dihafnium silicide (space group #140), Hf_Si–V_Si defect complex by RPBE (remark: the same calculation in r2SCAN missed its lab check on diffusion in compounds) → E_f,eff (300 °C, stoichiometric composition) 5.31 eV
amorphous Al2O3 with 7.2 OH per 100 Å² of surface, reaction O-H* + Ru(tmm)(CO)3 → O-Ru(CO)3(tmm·H)* (Ru(tmm)(CO)3 = tricarbonyl(trimethylenemethane)ruthenium) at a full inhibitor layer of acetylacetone (enol) (bound by Hacac + OH* → C5H7O2* + H2O; 3.6 per nm²), 1.11 nm² of surface per supercell by r2SCAN+rVV10 (remark: a surface atom is drawn up, over an unknown barrier; an unconfirmed saddle; one patch of a glass that a learned potential made; the slab has a lower form) → net Bader charge of the reacting O atom at the TS -1.37 e, net Bader charge of the reacting H atom at the TS 0.44 e, net Bader charge of the reacting Ru atom at the TS 1.06 e, net Bader charge of the reacting C atom at the TS -0.15 e
wurtzite GaN (space group P63mc), Al on Ga's site next to interstitial N, charge +2, spin 1/2, about C1 symmetry, nucleus: Ga with 4 N at 1.89 to 2.06 Å, 2.84 Å from the atom with the most spin by r2SCAN on HSE06 geometries (remark: the isotropic part lacks core polarization; in a test radical the isotropic part was over 25% off the all-electron value) → Fermi contact term for ⁶⁹Ga 94.6 MHz, b(⁶⁹Ga) (axial hf term, A∥ = a + 2b) 24.8 MHz
gas-phase reaction PH2(NHtBu) → PH + tBuNH2 by ωB97M(2)//PBE0-D3(BJ) (remark: not checked against measurements; the products need a change of spin) → one-step enthalpy of the transition state relative to the reactants at 298 K 228.6 kJ mol⁻¹
gaseous FeOBr, name: bromooxoiron by r2SCAN-D4//ωB97X-D3(BJ) (remark: not checked against measurements) → vertical ionisation energy (VIE) 10.29 eV, vertical electron affinity 2.46 eV, EA (adiabatic) 2.51 eV, vertical detachment energy of the anion 2.62 eV
amorphous ternary oxide containing indium and zinc in a mole ratio of 1 to 5, In atom (bonded to 5 O; 3.74 Å from the defect) at an O vacancy holding two H (charge +2; as one H on metal and a hydroxyl; the missing O was bonded to 1 In and 3 Zn; nearest metals Zn at 1.9 Å, Zn at 2.2 Å, In at 2.3 Å, Zn at 2.8 Å and Zn at 3.1 Å) by HSE06 on r2SCAN geometries (remark: such values missed their lab check, which had only other elements; a learned potential made the glass) → indium-115 quadrupolar coupling C_Q 260 MHz
GeSi3 (space group #115), Ba dopant on a Ge site, ordered phase of the alloy by HSE06 (remark: a charge may not be stable; this method missed its lab check) → (-/2-) CTL above the VBM 0.90 eV, (-/2-) CTL below the CBM 0.02 eV
α-silicon nitride, Cr dopant on a Si site, Wyckoff 6c, CN = 4 (N), d_avg = 1.74 Å, μi = μi(elemental phase) by HSE06 (remark: a hybrid suits this metal reservoir poorly; not checked against measurements) → defect formation energy E^f for a mid-gap Fermi level 2.62 eV, ground-state defect charge for EF − EV = Eg/2 -1 e, formation energy at the VBM for charge state +1 2.40 eV, formation energy at the VBM for charge state 0 2.75 eV, formation energy at the VBM for charge state -1 5.68 eV
decomposition of adsorbed CH2CN to adsorbed CH2 and adsorbed CN on Al/Co-terminated CoAl(110) by RPBE//rev-vdW-DF2 → forward activation barrier from the adsorbed reactant 1.05 eV
V_O with 2 added H near the a-HfO2/a-In2O3 interface, in the amorphous In2O3, 0.6 Å away from interface 1 by HISS (remark: one site in one model; the passivant doesn't stay bonded at the defect; includes a wider rearrangement of the stack; not checked against measurements) → energy required to remove 2 H as free atoms, with EF at the CBM of amorphous In2O3 7.89 eV
GeF4 on the bare copper (111) surface, coverage 1.14 per nm², reacted: split into GeF3 (on Cu) and F (on Cu), 1 Ge-F bond opened by vdW-DF2 (remark: the same calculation in r2SCAN+rVV10 missed its lab check; other products may be lower) → ΔE_ads, reactive, from the gas phase (exothermic < 0) -1.81 eV
NH2⁺ + H + 2e⁻ channel in electron ionization of gaseous NH3 by CCSD(T)//ωB97X-D3(BJ) → thermochemical threshold at 0 K 15.66 eV
formation of [Ga(NH2OH)2(H2O)4]³⁺ from [Ga(NH2OH)(H2O)5]³⁺ and NH2OH in water with loss of H2O, ligand, in any protonation state: hydroxylamine by r2SCAN-D4/SMD//B3LYP-D4 with 12 explicit outer waters (remark: the same calculation in ωB97M-V/SMD missed its lab check; the method's mean absolute error on like measurements is 1.9 log units) → lg K for complex formation at 25 °C 6.3
amorphous HfO2 sandwiched between TiN(001) electrodes with 5.2 additional O atoms/nm², O atom (bonded to 3 Hf at 2.01 to 2.29 Å; 4.2 Å into the amorphous HfO2 from the electrode's outer plane) in a stack by PBEsol ΔSCF on r2SCAN geometries (remark: atoms' shifts narrowly missed their lab check; one small model of the interface; the stack has a lower, rebuilt form; the oxide's binding energies are probably too high) → XPS binding energy of O 1s with respect to the Fermi level, calibrated to a single experimental line 530.47 eV
polar orthorhombic (Pca21) Hf0.5Zr0.5O2 with Gd on 18.8% of the cation sites and compensating vacancies on 4.69% of the O sites, stress-free, one quasi-random Hf13Zr13Gd6O61 cell, single domain, axis 1 the long one and 3 along the polarization as counted from fluorite by r2SCAN+rVV10 (remark: not checked against measurements; the polar phase is strongly distorted; a more distorted form of the stress-free polar phase is lower) → elastic constant C44 58 GPa, elastic constant C55 66 GPa, elastic constant C66 79 GPa
OH on the Si-terminated tetragonal MoSi2(112) surface at an initial O coverage of 12.1 atoms/nm², slab area 1.24 × 10⁻¹⁴ cm² per cell by rev-vdW-DF2 (remark: the surface itself rearranges; the layer rearranges into a higher form than its reference, and a lower one may exist; the layer has a lower arrangement that the search missed; may include a further rebuilding of the surface) → closest O(ads)–Si(surf) contact 1.63 Å, O–H bond length in the adsorbate 0.97 Å
CoSi(100) slab with one C atom substituted at the Co site 0.9 Å below its Co/Si-terminated surface, C moves off-site on relaxation by rev-vdW-DF2 (remark: this method missed its lab check on pure metals; the clean slab may be magnetic) → E_f(C_Co) referenced to CH4(g) − 2 H2(g) and to FM bulk Co 3.94 eV
α-cristobalite SiO2(101) with 4.9 single silanols per nm², reaction O-SiCl3* + H2O → O-SiCl2(OH)* + HCl (co-reactant's ligand exchange; following O-H* + SiCl4 → O-SiCl3* + HCl; the grafted Si is bonded to one O of the surface), 1.63 nm² cell by r2SCAN+rVV10 (remark: not checked against measurements) → ΔE_ads before reaction (negative if bound) -0.74 eV, reaction energy with both reactants and products at infinite separation -0.35 eV, best-site reaction energy including product desorption, from separated reactants to separated products (best of the sites found) -0.49 eV, reaction energy from separated reactants to adsorbed products, before desorption -0.87 eV, E_des of the gaseous product 0.52 eV
AlH2Cl(ads) → AlH2(ads) + Cl(ads) on RhAl(110) with mixed Al/Rh termination by harmonic transition-state theory on RPBE//rev-vdW-DF2 → log10 of the forward rate coefficient in s⁻¹ at 200 °C 2.9, log10 of the forward rate coefficient in s⁻¹ at 300 °C 4.5, log10 of the forward rate coefficient in s⁻¹ at 400 °C 5.6, log₁₀(k_−1/s⁻¹), reverse step, per site with θ = 1 for each reacting adsorbate, T = 300 °C 12.3, base-10 logarithm of the reactive sticking coefficient at 300 °C 0.0
nickel monoaluminide (space group #221), vacancy-mediated migration of Ru, Ni-site substitutional–vacancy pair, vacancy also on the Ni site by r2SCAN → magnetic moment of Ru at the transition state 0.0 Bohr magnetons, relaxation volume at the saddle point 5.1 Å³, minimum Ru-Al distance at the transition state 2.34 Å
Σ35 (513)[11-2] symmetric tilt grain boundary in rock-salt ZrN by r2SCAN → d_min(N-N) 2.57 Å, shortest N–Zr interatomic distance 2.09 Å, d_min(Zr-Zr) 3.09 Å
gaseous GeCl2(py)⁻, doublet, anion of: dichloro(pyridine)germanium by ωB97X-D3(BJ) → zero-point vibrational energy (ZPVE) 2.453 eV
Ge(110) surface with all other surface sites capped by H, reaction SiH3Cl(g) → SiH3* + Cl* (dissociative adsorption) at two bonded surface atoms (bare Ge and bare Ge), slab model with a 1.36 nm² lateral cell by transition-state theory on HSE06-D3(BJ)//r2SCAN+rVV10 (remark: r2SCAN+rVV10 missed its lab check on barriers) → log₁₀ of the rate of crossing the barrier from the gas, per free site, in s⁻¹, at p = 1 Torr and T = 300 °C 1.1, log₁₀ of the rate of crossing the barrier from the gas, per free site, in s⁻¹, at p = 1 Torr and T = 400 °C 1.2, log₁₀ of the rate of crossing the barrier from the gas, per free site, in s⁻¹, at p = 1 Torr and T = 500 °C 1.3, log10[k(300 °C)/s⁻¹], starting from the adsorbed state 7.3, log10[k(400 °C)/s⁻¹], starting from the adsorbed state 7.9, log10[k(500 °C)/s⁻¹], starting from the adsorbed state 8.4
strontium- and silicon-codoped wurtzite GaN, with 4.17% and 4.17% of cation sites occupied, respectively, fully relaxed Ga44Sr2Si2N48 supercell, one special quasi-random structure by r2SCAN+rVV10 (remark: not checked against measurements) → squared thickness-mode coupling factor k_t² 1.6 %
C on O's site in a stack of amorphous Al2O3 between TiN(001) electrodes, 2.1 Å from the electrode's outer plane at interface 1, at a site bonded to 3 Al + 1 Ti, 8.6×10¹³ per cm² by HSE06 (remark: one site in one model; includes a wider rearrangement of the stack; not checked against measurements) → defect formation energy at the Fermi energy of the electrode relative to graphite and O2 molecules 6.07 eV
a-In–Ga–Zn–O with cation ratio In:Ga:Zn = 2:1:2, nearest metal to an H on metal at an O vacancy holding one H (charge -1; with two electrons trapped on metals) by HSE06 ΔSCF on r2SCAN geometries (remark: not checked against measurements; a learned potential made the glass; most sites may ionize in a larger cell; some sites aren't minima in HSE06; some sites include a lasting rearrangement of the glass; most sites are probably less stable than at charge +1) → 1σ spread of the In 3d core-level binding-energy shift over 5 sites where that atom is In 0.20 eV
gas-phase ion-pair formation e⁻ + Ge2 → Ge⁺ + Ge⁻ + e⁻, parent molecule: digermanium by CCSD(T)//ωB97X-D3(BJ) (remark: not checked against measurements) → thermochemical threshold at 0 K 9.22 eV
Ti5Si3 (space group P63/mcm), interstitial Ta by optB86b-vdW on r2SCAN geometries (remark: not checked against measurements; it pushes an atom of Ti off its site) → impurity formation energy of Ta with μ_Ta = E_bulk(Ta) 2.75 eV
HCOO-covered W(110), slab area 1.14 × 10⁻¹⁴ cm² per cell by rev-vdW-DF2 (remark: a forced packing, past saturation) → work function of the adsorbate-covered surface at 9.7 per nm² 5.58 eV, layer-averaged Bader charge of the adsorbates at a surface density of 9.7 nm⁻² -0.63 e, work function of the adsorbate-covered surface at 10.5 per nm² 5.85 eV, layer-averaged Bader charge of the adsorbates at a surface density of 10.5 nm⁻² -0.63 e, work function of the adsorbate-covered surface at 11.4 per nm² 5.96 eV, layer-averaged Bader charge of the adsorbates at a surface density of 11.4 nm⁻² -0.67 e
CaNiIn4 (space group #63), at the r2SCAN equilibrium geometry, lattice constants ordered a < c < b by PBEsol + Boltzmann transport with a constant mean free path (remark: the same calculation in r2SCAN missed its lab check) → low-field ordinary Hall constant at 295 K for a field applied along the a direction (positive if hole-like) 0.740 ×10⁻¹⁰ m³/C, ordinary low-field Hall coefficient RH for B ∥ b at 295 K (negative for electrons) 0.785 ×10⁻¹⁰ m³/C, low-field ordinary Hall coefficient RH at 295 K for B ∥ c 3.35 ×10⁻¹⁰ m³/C, ordinary Hall coefficient R0 in the weak-field limit at 295 K, averaged over directions (negative for electron-like carriers) 1.62 ×10⁻¹⁰ m³/C
adsorbate-free (111) surface of CoSi2 with Si/Co/Si as its top three atomic layers, surface Si atom (bonded to 2 Co and 2 Si, and to S of the adsorbate; level with the adsorbate-free surface's top heavy atom; one of 2 alike) beside adsorbed atomic S, θ = 0.91 nm⁻² by r2SCAN on r2SCAN+rVV10 geometries (remark: a bond of the surface opens) → initial-state Bader charge of Si (no core hole) 0.60 e, net Bader charge of the core-ionized silicon atom, core-hole charge included -0.23 e
hydroxylated (0001) surface of hexagonal La2O3 with 10.0 OH groups per square nanometer, band of the bend of OH bonded to two La (the higher in wavenumber of 2 such; one mode per cell), computational cell 1.2 nm² in area by PBEsol (remark: not checked against measurements; one of several forms of this termination; rough, from few k-points) → in-plane IR intensity per cell (x + y) 220 km/mol